Compound & Symmetry & Theory & ΔEf [eV per atom] \\
\hline
W5O12 & P21 & r2SCAN & -2.11 \\